Calculated properties

At the PBE0-D3(BJ)//ωB97X-D3(BJ) level, gaseous AlH(SiMe3) (name: hydrido(trimethylsilyl)aluminium) (remark: not checked against measurements) shows a vertical ionization energy of 6.84 eV, an adiabatic ionization energy of 6.09 eV, a vertical electron affinity of 0.63 eV, an adiabatic electron affinity of 1.11 eV and an anion vertical detachment energy of 1.50 eV.
At the B2GP-PLYP-D3(BJ)//ωB97X-D3(BJ) level, gaseous i-Si4H10 (name: isotetrasilane) shows a vertical ionization energy of 9.80 eV and an adiabatic ionization energy of 8.91 eV.
According to r²SCAN-D4//ωB97X-D3(BJ), gaseous SnF3Cl (name: chlorotrifluorotin) (remark: not checked against measurements) has a vertical ionization energy of 12.89 eV, an adiabatic ionization energy of 12.36 eV, a vertical electron affinity of 1.38 eV, an adiabatic electron affinity of 2.61 eV and an anion vertical detachment energy of 3.86 eV.
At the PBE0-D3(BJ)//ωB97X-D3(BJ) level, gaseous ScI (name: scandium monoiodide) (remark: not checked against measurements; a ground state's spin is unsure) shows a vertical ionization energy of 6.46 eV, an adiabatic ionization energy of 6.44 eV and an adiabatic electron affinity of 1.19 eV.
According to r²SCAN-D4//ωB97X-D3(BJ), gaseous Al(NEt2)3 (name: tris(diethylamido)aluminium) (remark: this method's mean absolute error is over its lab check's limit) has a vertical ionization energy of 6.87 eV.
At the B2GP-PLYP-D3(BJ)//ωB97X-D3(BJ) level, gaseous Co(SiCl3)(CO) (name: carbonyl(trichlorosilyl)cobalt) (remark: not checked against measurements) shows a vertical ionization energy of 9.18 eV.
According to r²SCAN-D4//ωB97X-D3(BJ), gaseous BMe2(OEt) (name: ethoxydimethylborane) (remark: not checked against measurements) has a vertical ionization energy of 9.78 eV and an adiabatic ionization energy of 9.10 eV.
At the r²SCAN-D4//ωB97X-D3(BJ) level, gaseous SnMeCl3 (name: trichloro(methyl)tin) (remark: not checked against measurements) shows a vertical ionization energy of 10.59 eV, an adiabatic ionization energy of 10.18 eV, a vertical electron affinity of 0.42 eV, an adiabatic electron affinity of 1.89 eV and an anion vertical detachment energy of 3.12 eV.
According to B2GP-PLYP-D3(BJ)//ωB97X-D3(BJ), gaseous NFBr2 (name: dibromofluoroamine) has a vertical ionization energy of 10.47 eV.
According to B2GP-PLYP-D3(BJ)//ωB97X-D3(BJ), gaseous Y(EtCp)2 (name: bis(ethylcyclopentadienyl)yttrium) (remark: not checked against measurements) has a vertical ionization energy of 4.57 eV, an adiabatic ionization energy (the cation is rearranged) of 4.17 eV, a vertical electron affinity of 0.17 eV, an adiabatic electron affinity of 0.29 eV and an anion vertical detachment energy of 0.28 eV.
According to CCSD(T)//ωB97X-D3(BJ), gaseous SOF (name: fluorooxosulfur) (remark: not checked against measurements) has a vertical ionization energy of 9.92 eV, an adiabatic ionization energy of 9.72 eV, a vertical electron affinity of 0.99 eV and an anion vertical detachment energy of 1.62 eV.
At the PBE0-D3(BJ)//ωB97X-D3(BJ) level, gaseous ZnEt(SH) (name: ethyl(sulfanyl)zinc) (remark: not checked against measurements) shows a vertical ionization energy of 9.21 eV, an adiabatic ionization energy of 8.88 eV, an adiabatic electron affinity of 0.11 eV and an anion vertical detachment energy of 0.97 eV.
According to CCSD(T)//ωB97X-D3(BJ), gaseous SiH3(NCO) (name: (isocyanato)silane) (remark: not checked against measurements) has a vertical ionization energy of 11.23 eV and an adiabatic ionization energy of 10.89 eV.
According to PBE0-D3(BJ)//ωB97X-D3(BJ), gaseous POCl3 (name: phosphoryl chloride) (remark: not checked against measurements) has a vertical ionization energy of 11.51 eV, an adiabatic ionization energy of 10.89 eV, an adiabatic electron affinity of 1.72 eV and an anion vertical detachment energy of 3.56 eV.
According to PBE0-D3(BJ)//ωB97X-D3(BJ), gaseous CrO2Br2 (name: dibromodioxochromium) (remark: not checked against measurements; the double hybrid and the other functionals disagree) has a vertical ionization energy of 10.82 eV, an adiabatic ionization energy (the cation is rearranged) of 10.67 eV, a vertical electron affinity of 3.53 eV, an adiabatic electron affinity of 3.99 eV and an anion vertical detachment energy of 4.33 eV.
At the PBE0-D3(BJ)//ωB97X-D3(BJ) level, gaseous SiClI (name: chloroiodosilylene) shows a vertical ionization energy of 9.26 eV and an adiabatic ionization energy of 8.96 eV.
According to PBE0-D3(BJ)//ωB97X-D3(BJ), gaseous GaCl(PH3) (name: chloro(phosphine)gallium) (remark: not checked against measurements) has a vertical ionization energy of 8.94 eV, an adiabatic ionization energy of 8.17 eV, a vertical electron affinity of 0.13 eV, an adiabatic electron affinity of 0.26 eV and an anion vertical detachment energy of 0.39 eV.
According to B2GP-PLYP-D3(BJ)//ωB97X-D3(BJ), gaseous MoF4Cl (name: chlorotetrafluoromolybdenum) (remark: not checked against measurements) has a vertical ionization energy of 9.81 eV, an adiabatic ionization energy of 9.62 eV, a vertical electron affinity of 2.59 eV, an adiabatic electron affinity of 3.53 eV and an anion vertical detachment energy of 4.01 eV.
According to CCSD(T)//ωB97X-D3(BJ), gaseous W(NMe2) (name: (dimethylamido)tungsten) (remark: not checked against measurements) has a vertical ionization energy of 6.50 eV, an adiabatic ionization energy of 6.48 eV, a vertical electron affinity of 0.20 eV, an adiabatic electron affinity of 0.41 eV and an anion vertical detachment energy of 0.59 eV.
According to PBE0-D3(BJ)//ωB97X-D3(BJ), gaseous Ni(allyl) (name: (allyl)nickel) (remark: not checked against measurements) has a vertical ionization energy of 6.87 eV, an adiabatic ionization energy of 6.76 eV, a vertical electron affinity of 0.66 eV, an adiabatic electron affinity of 0.70 eV and an anion vertical detachment energy of 0.76 eV.
At the B2GP-PLYP-D3(BJ)//ωB97X-D3(BJ) level, gaseous Au(N2) (name: (dinitrogen)gold) (remark: not checked against measurements) shows a vertical ionization energy of 9.11 eV, an adiabatic ionization energy (the cation is rearranged) of 8.13 eV, a vertical electron affinity of 2.14 eV, an adiabatic electron affinity of 2.16 eV and an anion vertical detachment energy of 2.18 eV.
According to PBE0-D3(BJ)//ωB97X-D3(BJ), gaseous FeF2(CO) (name: carbonyldifluoroiron) (remark: not checked against measurements) has a vertical ionization energy of 10.03 eV, an adiabatic ionization energy of 9.78 eV, a vertical electron affinity of 0.84 eV, an adiabatic electron affinity of 1.76 eV and an anion vertical detachment energy of 2.57 eV.
At the CCSD(T)//ωB97X-D3(BJ) level, gaseous AlH2(NHtBu) (name: (tert-butylamido)dihydridoaluminium) shows a vertical ionization energy of 8.98 eV.
At the r²SCAN-D4//ωB97X-D3(BJ) level, gaseous LaBr3 (name: lanthanum tribromide) shows a vertical ionization energy of 9.69 eV.